Computed values

Formula & Space group & Case & Theory & Remark & Result \\
\hline
a 6-atom In cluster on Mo(110) & - & unreacted with the surface & DFT-PBEsol & the same calculation in r2SCAN+rVV10 missed its lab check; a larger cell may hold a lower, longer shape & energy of the heaped or upright form less the flat-lying form 1.05 eV \\
zinc-blende boron phosphide & F$\bar{4}$3m, #216 & $\mathrm{As_{i}}$ defect, net charge -1 e & DFT-PBEsol & from a small supercell, whose images affect the defect strongly & on-site force constant of As (softest direction) 8.4 eV/Å²; on-site force constant of As (intermediate direction) 23.6 eV/Å²; on-site force constant of As (stiffest direction) 33.4 eV/Å² \\
isolated Zn⁰–Kr⁰ atom pair & - & lowest-lying state found, unrestricted orbitals & scalar-relativistic r²SCAN & - & net number of unpaired spins (0.25 Å apart) 0.00; net number of unpaired spins (0.3 Å apart) 2; net number of unpaired spins (0.35 Å apart) 2; net number of unpaired spins (0.4 Å apart) 2; net number of unpaired spins (0.45 Å apart) 2; net number of unpaired spins (0.5 Å apart) 2 \\
a bilayer of H-MoSTe (Te-Mo-S from the bottom) on WSe2 with its upper layer shifted 1/6 of the cell's long diagonal from AbA AcA stacking & - & sites lettered from the bottom, anions in capitals, strained to a common lattice, AbA BaB is at 1/3 & r²SCAN+rVV10 & not checked against measurements & energy relative to AbA BaB stacking 48.01 meV per unit cell; interlayer spacing between the facing atomic planes 3.787 Å; electrostatic potential step (vacuum above minus below) -1466.8 mV \\